First-principles data

## Sc2Pt4AlSi3 (space group P-4m2), Ge substituting for Si (8-fold site), 1 in 12
r2SCAN meta-GGA results
mean density of states in a window of roughly ±0.4 eV centred on EF: 0.491 states/eV per atom

## Y2Ge3N4O3, (100) surface slab, slab thickness of about 8 Å, surface indexed in the ordered cell
DFT (PBEsol) results
ionization potential (IP): 4.75 eV

## HgEu (space group Pm-3m), neutral europium-site vacancy (V(Eu)), 32-atom host supercell
DFT (PBEsol) results
remark: doubtful
mean density of states in a window of roughly ±0.4 eV centred on EF: 3.074 states/eV per atom

## Ni4Pt3 (space group R-3m)
r2SCAN meta-GGA results
mean density of states in a window of roughly ±0.4 eV centred on EF: 0.934 states/eV per atom
spin polarization ratio near the Fermi energy: -45.39 %
maximum site-projected spin moment: 0.996 μB

## GaIn5P4Sb2 (space group Cm), lead on the indium site (Pb(In)) (site 2 of 5), 1 of 15 replaced
r2SCAN meta-GGA results
substitution energy: 1.46 eV

## HfTa2TiO8 (space group Cm), neutral Ta vacancy (site 1 of 2), 36-atom cell
r2SCAN meta-GGA results
average displacement of first-nearest-neighbor atoms away from the defect site: 0.217 angstrom
maximum host-atom displacement Δr_max: 0.576 angstrom

## BiGaPt2Hf2, (110) surface slab, film thickness ~9 Å
DFT (PBEsol) results
E_vac − EF: 4.13 eV

## CrLaS3 (space group Pnma), (010) face, 5.7 Å thick layer
r2SCAN+rVV10 results
electron affinity (EA): 4.84 eV

## Zr4NbZn3 (space group P4/mmm)
HSE06 hybrid DFT results
elastic stiffness c33: 130.1 GPa
elastic stiffness c44: 66.53 GPa
ν_VRH: 0.357

## trigonal Ge4Sb2Te7, neutral germanium-site vacancy (V(Ge)) (site 2 of 2), 52-atom supercell, referenced to the pure elements
rVV10 results
remark: doubtful
ΔEf: 0.54 eV

## HgAg2Br2I2 (space group P2), neutral bromine-site vacancy (V(Br)), 28-atom host supercell
DFT-LDA results
remark: doubtful: the moment doesn't fit the electron count, so bands are partly filled on this k-mesh
net spin magnetization integrated over the cell: 0.582 μB
maximum site-projected spin moment: 0.117 μB

## Y5Si3 (space group P63/mcm), Ti substituting for Y (15-fold site), 1 in 20
SevenNet-l3i5 (machine-learned potential) results
substitution energy: 0.97 eV

## GaIn7As5Sb3 (space group R3m)
PBE0 results
calculated width of the largest electronic gap close to EF: 0.462 eV
calculated energy gap between occupied and unoccupied states: 0.462 eV

## Ga6InAs7 (space group Imm2), germanium on the gallium site (Ge(Ga)) (site 2 of 3), 1 of 12 replaced
DFT (PBEsol) results
remark: doubtful
substitution energy: 1.15 eV

## Ta2TiMgO8 (space group C2), neutral oxygen-site vacancy (V(O)) (next to 1 Ta and 1 Ti), 24-atom supercell, referenced to the pure elements
SevenNet-l3i5 (machine-learned potential) results
ΔEf: 5.20 eV

## CoZr3Si3 (space group C2/m), neutral zirconium-site vacancy (V(Zr)) (10-fold site), 42-atom host supercell
r2SCAN meta-GGA results
average displacement of first-nearest-neighbor atoms away from the defect site: -0.044 angstrom
maximum host-atom displacement Δr_max: 0.177 angstrom